{"formula": "silver copper cadmium chloride (Ag₂CuCdCl₆)", "sg": "P1, triclinic", "xc": "r2SCAN+U", "E_hull [meV/atom]": 44, "crystallographic density D_x [g/cm^3]": 4.43}
{"formula": "vanadium manganese boride (VMnB₄)", "sg": "I4̄m2, tetragonal", "xc": "r2SCAN", "optical absorption per unit volume of a small spherical particle in water between 400 and 700 nm [μm²/μm³]": 15, "optical absorption per unit volume of a small spherical particle in water between 700 and 1350 nm [μm²/μm³]": 4.4}
{"formula": "TiPTe", "sg": "Immm, orthorhombic", "xc": "r2SCAN", "tellurium 5p occupation number per atom": 4.3, "DOS-weighted average of E − E_F over occupied Te 5p states [eV]": -3.12}
{"formula": "AuHfF6", "sg": "I4/mmm", "xc": "r2SCAN", "Au-projected spin moment magnitude from a calculation with spin-orbit coupling [μB]": 0.55, "net spin magnetisation including spin-orbit coupling [μB per formula unit]": 0.90}